{"formula": "rutile RuO2", "xc": "rev-vdW-DF2", "Ru spin magnetic moment m_s [Bohr magnetons]": 0.00}